When polar orthorhombic (Pca21) HfO2 with Mg on 3.12% of the cation sites and Nb on 6.25% of the cation sites (stress-free, one quasi-random Hf29Nb2MgO64 cell) is calculated with r2SCAN+rVV10, the density is 10.108 g/cm³ and the ω_eff of the polar phonons is 308 cm^-1.